Calculated properties

DFT (r2SCAN) predicts that TiMoRe$_{2}$ (Fm-3m) has a mean atomic volume of 15.1 Å³ per atom.